{"compound": "aqueous complexation equilibrium Ge(OH)5⁻ + H⁺ + Cl⁻ = GeCl(OH)4⁻ + H2O", "method": "ωB97M-V/C-PCM//B3LYP-D4 with no outer waters and a literature proton hydration energy", "remark": "not checked against measurements, and ωB97M-V/SMD's mean absolute error on binding constants is 8.1 log units", "logarithm of the equilibrium constant (log_10 K) at 25 °C": 9.1}